Formula	Space group	System	Functional	Remark	Result
AlSb	F-43m	Lomer edge dislocation, Burgers vector 1/2⟨110⟩, line along ⟨110⟩, glide plane (001), core structure: 5/7 ring, dipole array with cores 22 Å apart	DFT (r2SCAN)	the same calculation in HSE06 missed its lab check; the crystal between the cell's cores is strongly sheared	highest occupied level relative to the bulk VBM, over both cores (bulk band gap 1.52 eV) 0.34 eV; lowest unoccupied level relative to the bulk VBM (over both cores, bulk band gap 1.52 eV) 0.95 eV
ScAuGe	P63mc	r2SCAN structure	PBEsol + Boltzmann transport with a constant relaxation time	the same calculation in r2SCAN missed its lab check on Hall coefficients for a constant mean free path; a component's sign depends on the scattering that is assumed	low-field Hall coefficient R0 for H ∥ a at T = 295 K 107 ×10⁻¹⁰ m³/C; low-field ordinary Hall coefficient RH at 295 K for B ∥ c 182 ×10⁻¹⁰ m³/C; direction-averaged initial slope dρ_H/dB of the ordinary Hall resistivity at 295 K (negative if electron-like) 132 ×10⁻¹⁰ m³/C
decomposition step of surface-bound cyclic CH2CH2CH2CHCH to cyclic CH2CH2CHCHCH plus adsorbed H on Al/Sc-terminated Al3Sc(111)	-	-	harmonic transition-state theory on RPBE//rev-vdW-DF2	the reactant is unbound in this method, so this means little	log10 of the forward rate constant in s⁻¹ at 200 °C 7.2; log10 of the forward rate constant in s⁻¹ at 300 °C 8.3; log10 of the forward rate constant in s⁻¹ at 400 °C 9.1
amorphous In-Ga-Zn oxide (In:Ga:Zn = 1:3:6)	-	Zn atom (bonded to 4 O; 3.68 Å from the defect) (the higher in shift of 2 such) at an O vacancy holding one H (charge -1; as H on metal; the missing O was bonded to 1 Ga and 3 Zn; nearest metals Zn at 1.4 Å, Zn at 1.4 Å, Zn at 1.6 Å, Zn at 3.4 Å and Zn at 3.4 Å)	DFT (r2SCAN)	not checked against measurements; a learned potential made the glass; metals trap two of the electrons, and in HSE06 such forms are almost never as stable as charge +1; without the cell's charged background, about 0.2 eV higher per unit of positive charge; with the core hole its sign may differ	initial-state ΔBE(Zn 1s) vs. the Zn mean in the defect-free film 0.20 eV; initial-state Zn 1s core-level binding energy shift relative to the same atom in the defect-free structure 0.02 eV
gas-phase reaction TaOCl2⁻ → TaCl2 + O⁻	-	-	ωB97M-V//ωB97X-D3(BJ)	not checked against measurements; a ground state's spin is unsure	dissociation energy at 0 K 8.52 eV
Cr adatom on porous free-standing graphene lacking one six-atom ring, the 6 dangling-bond edge atoms each capped by one H	-	-	HSE06+rVV10 on r2SCAN+rVV10 geometries	the same calculation in r2SCAN+rVV10 missed its lab check	binding energy at the most stable site, relative to the free atom (positive = bound) 0.42 eV; penetration transition-state energy vs. free atom 1.34 eV; lowest-energy-site energy with respect to an adatom on the pristine monolayer -0.17 eV; energy at the top of the pass-through path measured from the adatom state on the pristine monolayer 1.59 eV
amorphous InGaZnO4 of low density (4.75 g/cm³)	-	O atom (bonded to 2 In and 1 Zn; 3.59 Å from the defect) at an O vacancy holding one H (charge +1; as H on metal; the missing O was bonded to 2 Ga and 1 Zn; nearest metals Zn at 2.0 Å, Ga at 2.5 Å, Ga at 3.3 Å, In at 3.6 Å and In at 3.7 Å)	LAK on r2SCAN geometries	such values missed their lab check; a learned potential made the glass; includes a lasting rearrangement of the glass	¹⁷O NMR quadrupolar coupling parameter C_Q 5.03 MHz
HF-mediated Si–N bond scission in the SiCN model cluster Si(OH)3-NHSi(CH3)3 in water	-	3 further explicit waters, etchant at 1 mol/L, associative path	ωB97M-V/SMD//B3LYP-D4	this method missed its lab check; the change with temperature is unreliable; ωB97M-V's Si-N barriers are far below those from measured etch rates	Δ‡G at 80 °C (greatest increase from the reactants or any preceding local minimum) 34.0 kJ mol⁻¹; log10 of the pseudo-first-order Eyring rate constant per bond in s⁻¹ at 80 °C and 1 mol/L etchant 7.8
the product complex of the gas-phase ligand exchange ZrCl4 + Si2H6 → ZrHCl3 + SiH3SiH2Cl	-	singlet	ωB97X-D3(BJ)	-	Zr-Cl bond length (bond that breaks during the reaction) 2.76 angstrom; Zr–Cl Mayer BO (bond cleaved in the reaction) 0.34; Si-H bond length (bond that breaks during the reaction) 2.43 angstrom; Si–H Mayer BO (bond cleaved in the reaction) 0.07; Zr–H distance (bond formed in the reaction) 1.87 angstrom; Mayer bond index of the Zr-H bond that the reaction creates 0.79
gas-phase dissociative ionization e⁻ + Ni(EtCp)(OH) → Ni(EtCp) + OH⁺ + 2 e⁻	-	-	PBE0-D3(BJ)//ωB97X-D3(BJ)	not checked against measurements	thermodynamic energy threshold E_thr at 0 K 17.06 eV
bare (111) face of copper	-	(cyclopentadienyl)trimethoxohafnium adsorbed, 0.88 nm² cell, gas at 10 Pa	transition-state theory on optB88-vdW//r2SCAN+rVV10	not checked against measurements	log10 of the equilibrium fractional coverage by the intact molecule at 250 °C, ignoring reactions -6.7
nickel monoaluminide (NiAl)	Pm-3m	substrate-free layer, 0.72 nm thick, parallel to the (100) plane, 5 atomic layers, both faces Al-terminated, with 6.1 F atoms/nm² adsorbed in an ordered layer on the top face	DFT (r2SCAN)	not checked against measurements	E_ads per F atom (vs. ½ F2, negative = exothermic, ZPE excluded) -4.97 eV
C49 zirconium disilicide	-	r2SCAN structure, axes c < a < b	HSE06 + Boltzmann transport with a constant mean free path	the same calculation in r2SCAN missed its lab check; a component's sign depends on the scattering that is assumed; so anisotropic that a polycrystal's value can lie far from the mean	low-field Hall coefficient R0 for H ∥ a at T = 295 K -18.4 ×10⁻¹⁰ m³/C; normal Hall coefficient at 295 K (low field along b, negative for n-type conduction) -5.31 ×10⁻¹⁰ m³/C; low-field ordinary Hall coefficient RH at 295 K for B ∥ c -20.3 ×10⁻¹⁰ m³/C; direction-averaged initial slope dρ_H/dB of the ordinary Hall resistivity at 295 K (negative if electron-like) -14.7 ×10⁻¹⁰ m³/C
amorphous InGaZnO_x (In/Ga/Zn molar ratio 4/2/3)	-	O atom (bonded to 2 Ga and 1 Zn at 1.86 to 2.07 Å), defect-free, quenched sample 2	HSE06 on r2SCAN geometries	such values missed their lab check; a learned potential made the glass; the sign means little, as η is near 1	¹⁷O NMR quadrupolar coupling parameter C_Q 4.86 MHz
GaN	P63mc	ordered alloy with Cd on 1 of 8 Ga sites, wurtzite structure, neutral Ga7CdN8 cell of symmetry P3m1	RPBE	-	lattice constant a_avg expressed for the parent unit cell 3.284 angstrom; average c-axis length normalized to the host unit cell 5.397 angstrom
5-layer stack of BN in Ab Ca Bc Ab Ba stacking	-	sites lettered from the bottom, anions in capitals	rev-vdW-DF2	not checked against measurements	in-plane lattice parameter a constrained to the monolayer value 2.509 angstrom; areal binding energy per interlayer interface 21.28 meV/Å²; potential step (top vacuum minus bottom vacuum) -421.2 mV; 2D sheet polarization normal to the plane (positive toward the top) -3.729 pC/m
antiparallel bilayer PtS2 sliding from AbC AcB to AbC BaC stacking	-	at -2% biaxial strain, sites lettered from the bottom, anions in capitals	DFT (LDA)	not checked against measurements	in-plane lattice parameter a constrained to the monolayer value with the stated strain applied 3.448 angstrom; change in electrostatic potential difference across the slab (vacuum above minus vacuum below) -275.2 mV; magnitude of ΔP_2D/2 on switching (out-of-plane dipole per unit area) 1.218 pC/m; barrier to relative in-plane translation of the layers 27.30 meV per unit cell; interlayer sliding barrier per unit area 2.651 meV/Å²; ideal interlayer shear strength 687 MPa
dissociation of SiH4* into SiH3* and H* on the Si-terminated C54 TiSi2(111) surface precovered with 7.3 Cl atoms/nm²	-	1.36 nm² cell	harmonic transition-state theory on r2SCAN+rVV10//rev-vdW-DF2	the same calculation in rev-vdW-DF2 missed its lab check on clean surfaces' barriers; the layer has a lower arrangement that the search missed; the surface itself rearranges; counts from the reactant's rearranged layer; the top may be too high, as its layer is in a higher form than the reactant's; may include a further rebuilding of the surface; any barrier to entering the layer is left out	log10(reaction probability per collision from the gas) at 300 °C, site blocking by the layer ignored -5.9
Al2Ti	Cmmm	off-center Cl on Ti's site, with the a axis shorter than b	DFT (r2SCAN)	-	defect relaxation volume (216-site supercell) 6.2 Å^3; distance from the point-defect atom to the closest titanium atom 2.47 angstrom; distance of the Cl defect atom from the centre of its site 0.79 angstrom; QTAIM charge of the Cl defect atom -1.11 e
(221)[1-10] symmetric tilt GB in C11b-structured WSi2	-	-	DFT (r2SCAN)	-	maximum interstitial hole radius (hole center to nearest nucleus) 2.07 angstrom
polar o-ZrO2 with 12.5% of the cations replaced by Sm and 3.12% of the O sites left vacant as compensation	-	stress-free, one quasi-random Zr28Sm4O62 cell, single domain, axis 1 the long one and 3 along the polarization as counted from fluorite	r2SCAN+rVV10	not checked against measurements; a more distorted form of the stress-free polar phase is lower	elastic tensor component C11 324 GPa; elastic tensor component C22 358 GPa; elastic tensor component C33 373 GPa; elastic tensor component C23 137 GPa; elastic tensor component C13 121 GPa; elastic tensor component C12 139 GPa
c-silicon	-	Al-N pair (Al_Si–N_Si), charge -1, spin 1/2, about Cs symmetry, nucleus: Si with 4 Si at 2.36 Å, 5.87 Å from the atom with the most spin	r2SCAN on HSE06 geometries	the isotropic part lacks core polarization	²⁹Si isotropic hyperfine coupling constant -19.0 MHz; axial component b of the ²⁹Si hyperfine tensor (A∥ = a + 2b) -1.88 MHz
gas-phase reaction [Sn(NH2)2]2 → 2 Sn(NH2)2	-	-	a collision-limit estimate on ωB97M(2)//PBE0-D3(BJ)	not checked against measurements	log10 of the upper-bound first-order rate constant (s⁻¹) in the high-pressure limit at 200 °C 4.3; log10 of the upper-bound first-order rate constant (s⁻¹) in the high-pressure limit at 300 °C 7.0; log10 of the upper-bound first-order rate constant (s⁻¹) in the high-pressure limit at 400 °C 8.9
gas-phase dissociation SeH(OEt) → Se(OEt) + H	-	-	CCSD(T)//ωB97X-D3(BJ)	not checked against measurements	bond strength (BDE, 0 K) 2.98 eV